Formula  Case  Method  Remark  Result
gas-phase reaction TeFCl → TeCl + F  -  a collision-limit estimate on r2SCAN-D4//PBE0-D3(BJ)  not checked against measurements; spin-orbit coupling is treated only roughly  log10 of an upper bound on the high-pressure rate constant in s⁻¹ (200 °C) -22.1; log10 of an upper bound on the high-pressure rate constant in s⁻¹ (300 °C) -15.5; log10 of an upper bound on the high-pressure rate constant in s⁻¹ (400 °C) -10.8
gas-phase reaction AlEt3(NHMe2) → AlEt3 + HNMe2  -  a collision-limit estimate on ωB97M(2)//PBE0-D3(BJ)  not checked against measurements  log10 of an upper bound on the high-pressure rate constant in s⁻¹ (200 °C) 6.2; log10 of an upper bound on the high-pressure rate constant in s⁻¹ (300 °C) 8.4; log10 of an upper bound on the high-pressure rate constant in s⁻¹ (400 °C) 9.9
gas-phase reaction P(NH2)3 → P(NH2)2 + NH2  -  a collision-limit estimate on CCSD(T)//PBE0-D3(BJ)  not checked against measurements  log10 of an upper bound on the high-pressure rate constant in s⁻¹ (200 °C) -18.8; log10 of an upper bound on the high-pressure rate constant in s⁻¹ (300 °C) -12.3; log10 of an upper bound on the high-pressure rate constant in s⁻¹ (400 °C) -7.7
the gas-phase reaction ZrCl3Br → ZrCl3 + Br  -  a collision-limit estimate on CCSD(T)//PBE0-D3(BJ)  not checked against measurements  log10 of an upper bound on the high-pressure rate constant in s⁻¹ (200 °C) -28.3; log10 of an upper bound on the high-pressure rate constant in s⁻¹ (300 °C) -20.4; log10 of an upper bound on the high-pressure rate constant in s⁻¹ (400 °C) -15.0
gas-phase reaction Zr(MeCp)2Me(OMe) → Zr(MeCp)Me(OMe) + MeCp  -  a collision-limit estimate on r2SCAN-D4//PBE0-D3(BJ)  not checked against measurements  log10 of an upper bound on the high-pressure rate constant in s⁻¹ (200 °C) -17.8; log10 of an upper bound on the high-pressure rate constant in s⁻¹ (300 °C) -10.9; log10 of an upper bound on the high-pressure rate constant in s⁻¹ (400 °C) -6.1
gas-phase reaction Ge(SiMe3)Cl3 → GeCl3 + SiMe3  -  a collision-limit estimate on ωB97M(2)//PBE0-D3(BJ)  not checked against measurements  log10 of an upper bound on the high-pressure rate constant in s⁻¹ (200 °C) -17.7; log10 of an upper bound on the high-pressure rate constant in s⁻¹ (300 °C) -11.2; log10 of an upper bound on the high-pressure rate constant in s⁻¹ (400 °C) -6.6
the gas-phase reaction VMe4 → VMe3 + Me  -  a collision-limit estimate on ωB97M-V//PBE0-D3(BJ)  not checked against measurements  log10 of an upper bound on the high-pressure rate constant in s⁻¹ (200 °C) -4.9; log10 of an upper bound on the high-pressure rate constant in s⁻¹ (300 °C) -0.9; log10 of an upper bound on the high-pressure rate constant in s⁻¹ (400 °C) 1.9
gas-phase reaction Zn(acac)2(NH3) → Zn(acac)2 + NH3  acac: acetylacetonato  a collision-limit estimate on ωB97M-V//PBE0-D3(BJ)  not checked against measurements; at the collision or kT/h limit  log10 of an upper bound on the high-pressure rate constant in s⁻¹ (400 °C) 13.1
the gas-phase reaction [InBr3]2 → 2 InBr3  -  a collision-limit estimate on r2SCAN-D4//PBE0-D3(BJ)  not checked against measurements  log10 of an upper bound on the high-pressure rate constant in s⁻¹ (200 °C) 6.3; log10 of an upper bound on the high-pressure rate constant in s⁻¹ (300 °C) 8.5; log10 of an upper bound on the high-pressure rate constant in s⁻¹ (400 °C) 10.0
gas-phase reaction Zr(NEt2)(OMe)3 → Zr(OMe)3 + NEt2  -  a collision-limit estimate on PBE0-D3(BJ)  not checked against measurements  log10 of an upper bound on the high-pressure rate constant in s⁻¹ (200 °C) -17.1; log10 of an upper bound on the high-pressure rate constant in s⁻¹ (300 °C) -10.6; log10 of an upper bound on the high-pressure rate constant in s⁻¹ (400 °C) -6.0
gas-phase reaction GeMe(OMe)3 → GeMe(OMe)2 + OMe  -  a collision-limit estimate on ωB97M(2)//PBE0-D3(BJ)  not checked against measurements  log10 of an upper bound on the high-pressure rate constant in s⁻¹ (200 °C) -24.0; log10 of an upper bound on the high-pressure rate constant in s⁻¹ (300 °C) -16.4; log10 of an upper bound on the high-pressure rate constant in s⁻¹ (400 °C) -11.1
gas-phase reaction BBr3(NHMe2) → BBr3 + HNMe2  -  a collision-limit estimate on PBE0-D3(BJ)  not checked against measurements  log10 of an upper bound on the high-pressure rate constant in s⁻¹ (200 °C) 3.2; log10 of an upper bound on the high-pressure rate constant in s⁻¹ (300 °C) 5.9; log10 of an upper bound on the high-pressure rate constant in s⁻¹ (400 °C) 7.8
the gas-phase reaction PMe2(OH) → PMe2 + OH  -  a collision-limit estimate on ωB97M(2)//PBE0-D3(BJ)  not checked against measurements  log10 of an upper bound on the high-pressure rate constant in s⁻¹ (200 °C) -27.0; log10 of an upper bound on the high-pressure rate constant in s⁻¹ (300 °C) -19.1; log10 of an upper bound on the high-pressure rate constant in s⁻¹ (400 °C) -13.6
gas-phase reaction SiCl3(NEtMe) → SiCl2(NEtMe) + Cl  -  a collision-limit estimate on r2SCAN-D4//PBE0-D3(BJ)  not checked against measurements  log10 of an upper bound on the high-pressure rate constant in s⁻¹ (200 °C) -31.9; log10 of an upper bound on the high-pressure rate constant in s⁻¹ (300 °C) -23.3; log10 of an upper bound on the high-pressure rate constant in s⁻¹ (400 °C) -17.3
the gas-phase reaction ZnCl2(OMe2) → ZnCl2 + Me2O  -  a collision-limit estimate on ωB97M(2)//PBE0-D3(BJ)  not checked against measurements  log10 of an upper bound on the high-pressure rate constant in s⁻¹ (200 °C) 9.0; log10 of an upper bound on the high-pressure rate constant in s⁻¹ (300 °C) 10.4; log10 of an upper bound on the high-pressure rate constant in s⁻¹ (400 °C) 11.3
the gas-phase reaction [Ga(vinyl)Cl2]2 → 2 Ga(vinyl)Cl2  -  a collision-limit estimate on PBE0-D3(BJ)  not checked against measurements  log10 of an upper bound on the high-pressure rate constant in s⁻¹ (200 °C) 9.0; log10 of an upper bound on the high-pressure rate constant in s⁻¹ (300 °C) 10.8; log10 of an upper bound on the high-pressure rate constant in s⁻¹ (400 °C) 12.1